Compound  Symmetry  System  Theory  Remark  Result
α-cristobalite SiO₂(101) surface with 4.9 single silanols/nm²  -  etch step (*CH2)SiF3 + HF(g) + NH3(g) → *CH3 + NH3(g) + SiF4(g) (HF breaking the last Si-C back bond, with NH3 as the proton's relay), cell area 1.63 nm²  rev-vdW-DF2//r²SCAN+rVV10  r2SCAN+rVV10 missed its lab check on barriers; a barrierless path may exist; a higher saddle may lie on the way; the saddle covers only a later part of the step  TS energy relative to isolated reactants -0.08 eV
initially bare Ge(100), with buckled dimers (p(2×2)), then modified (added HCl: 6.3 per nm²)  -  recoil ejection of Cl from the surface, kick along the outward normal to the Cl atom, which has 1 Cl-Ge bond to the surface and is outermost, 1.28 nm² cell at 0 K  r²SCAN molecular dynamics  not checked against measurements  outward kinetic energy of the emitted chlorine atom far from the surface, estimated for a recoil of 4.796 eV 0.04 eV; outward kinetic energy of the emitted chlorine atom far from the surface, estimated for a recoil of 5.599 eV 1.16 eV
reactant complex of the gas-phase ligand exchange Ta((CH3)3CN)(N(CH3)2)3 + SiH2Cl2 → TaH((CH3)3CN)(N(CH3)2)2 + SiHCl2N(CH3)2  -  singlet spin state  r²SCAN-D4//ωB97X-D3(BJ)  not checked against measurements  ΔH_298 with respect to the isolated reactants -32.7 kJ/mol
aqueous cleavage of the Si-O bond of Si-OH at a corner of the cube Si8O12, whose other corners bear H (a cluster model of SiO2) by water (helped by H3PO4)  -  3 added explicit waters, c(etchant) = 1 mol/L, along the associative path  r²SCAN-D4/SMD//B3LYP-D4  this method missed its lab check  Gibbs energy of activation at 25 °C taken as the largest increase from the reactants or any preceding minimum 72.7 kJ/mol; per-bond log10 TST rate (rate in s⁻¹) for 1 M etchant at T = 25 °C 0.1
a-Ga-Zn-O (cation ratio Ga:Zn = 1:1)  -  Ga atom (with a share of the trapped electrons; neighbours O at 1.86, 1.90 and 1.95 Å; nearest metal Zn at 2.40 Å; 4.0 Å from the defect) at interstitial H (charge -1; as a hydroxyl; nearest metals Zn at 2.4 Å, Ga at 2.4 Å, Zn at 2.4 Å, Zn at 2.6 Å and Ga at 3.2 Å)  LAK on r²SCAN geometries  such values missed their lab check; a learned potential made the glass; metals trap two of the electrons; includes a lasting rearrangement of the glass  C_Q(⁷¹Ga) -25.1 MHz; asymmetry parameter of the nuclear quadrupole interaction 0.61
ZnTe (space group F-43m) doped with 5.6×10²⁰ cm⁻³ Li occupying 3.12% of the Zn sublattice  -  ordered neutral dopants, r2SCAN+rVV10 lattice parameters of the pristine host, spin-orbit coupling neglected  r²SCAN  not checked against measurements  hole–dopant coupling strength (RMS matrix element × cell volume, Δk = 0.52 Å⁻¹, 0.21 eV from the VBM) 28 eV Å³
the gas-phase dissociation MnEt(CO)5⁺ → MnEt(CO)4⁺ + CO  -  -  ωB97M-V//ωB97X-D3(BJ)  not checked against measurements; far from the other functionals; the double hybrid and the other functionals disagree  ΔE of dissociation at 0 K 0.49 eV
gaseous SiHClI  -  name: chloroiodosilyl radical  G0W0@ωB97X-D3(BJ)//ωB97X-D3(BJ)  not checked against measurements  EB of occupied level 1 (numbered from the HOMO, degenerate levels grouped) 8.8 eV; EB of occupied level 2 (numbered from the HOMO, degenerate levels grouped) 10.3 eV; EB of occupied level 3 (numbered from the HOMO, degenerate levels grouped) 10.7 eV; EB of occupied level 4 (numbered from the HOMO, degenerate levels grouped) 11.6 eV; EB of occupied level 5 (numbered from the HOMO, degenerate levels grouped) 11.9 eV; EB of occupied level 6 (numbered from the HOMO, degenerate levels grouped) 12.6 eV
amorphous multicomponent oxide with In, Ga and Zn cations in a mole ratio of 2:3:1  -  In atom (bonded to 6 O; 3.70 Å from the defect) at interstitial H (charge +1; as a hydroxyl; nearest metals Ga at 2.4 Å, Ga at 2.7 Å, Ga at 2.7 Å, Ga at 3.4 Å and In at 3.5 Å)  LAK on r²SCAN geometries  such values missed their lab check, which had only other elements; a learned potential made the glass  C_Q (e²qQ/h) of ¹¹⁵In 168 MHz
parallel heterobilayer of MgCl₂ on HfS₂ with AbC BcA stacking  -  sites labeled bottom to top, uppercase for anions and lowercase for cations, strained to the same lattice parameter  optB86b-vdW  not checked against measurements  theoretical energy band gap 1.19 eV
cadmium telluride (CdTe)  -  Cd-site W, most favourable atomic arrangement for each defect charge  DD-r²SCAN  not checked against measurements  (2+/+) charge transition level above the VBM 0.86 eV; d(ET − EV)/dp, +2/+1 level -60 meV/GPa; pressure coefficient of the (+2/+1) transition level relative to the conduction band, as depth below the CBM 144 meV/GPa
reaction Ni(CH2CHCH2)(Cp)* + H* → Ni(CH2CHCH2)* + CpH* on Al-terminated Ni2Al3(10-11)  -  -  harmonic transition-state theory on RPBE//rev-vdW-DF2  the path may rise further; only an estimate, as no saddle converged  log10 of the forward rate constant in s⁻¹ at 200 °C, per site at unit coverages 3.9; log10 of the forward rate constant in s⁻¹ at 300 °C, per site at unit coverages 5.3; log10 of the forward rate constant in s⁻¹ at 400 °C, per site at unit coverages 6.2; log10(k_rev/s⁻¹) at 300 °C, per site at unit coverages -12.6
hafnium nitride (HfN)  Fm-3m  Rh diffusion by exchange with a vacancy, occupying the N lattice site, associated with a missing N atom  r²SCAN  -  Bader charge of Rh in the lowest-energy configuration -1.92 e; magnetic moment of Rh in the lowest-energy state 0 μB; defect-induced volume change upon relaxation, lowest-energy state 14.9 Å3; shortest Rh–Hf interatomic distance in the most stable configuration 2.44 Å
gallium arsenide (GaAs)  -  Ga-site Ti, defect charge -1, spin moment 2 μB, concentration 1·10²⁰ cm⁻³, neglecting scattering by free electrons and holes  HSE06 (partly with r²SCAN force constants) + T-matrix and Boltzmann transport  the same calculation in r2SCAN missed its lab check on dopants that give free carriers; leaves out scattering by the defect's spin or reorientation; from a small supercell, whose images affect the defect strongly  κ_lat at 300 K with the defects modeled as pure mass disorder 44.0 W m⁻¹ K⁻¹
amorphous InGaZnO4  -  Ga atom (bonded to 4 O; 2.81 Å from the defect) at an O vacancy with one H 4.1 Å away (charge -1; as H on metal; the missing O was bonded to 2 Ga and 1 Zn; the metals nearest to the vacant site are In at 2.0 Å, In at 2.1 Å, In at 2.4 Å, Ga at 2.8 Å and Ga at 3.5 Å)  HSE06 on r²SCAN geometries  such values missed their lab check; a learned potential made the glass; it may ionize in a larger cell; metals trap two of the electrons, and in HSE06 such forms are almost never as stable as charge +1  C_Q(⁷¹Ga) 24.4 MHz
non-crystalline Ga₂O₃  -  Ga atom (bonded to 5 O; 3.08 Å from the defect) at an O vacancy (charge +2; the missing O was bonded to 3 Ga; nearest metals Ga at 1.7 Å, Ga at 2.1 Å, Ga at 2.8 Å, Ga at 3.1 Å and Ga at 3.6 Å)  r²SCAN  such values missed their lab check; a learned potential made the glass; includes a lasting rearrangement of the glass  C_Q(⁷¹Ga) 22.9 MHz; asymmetry parameter of the nuclear quadrupole interaction 0.19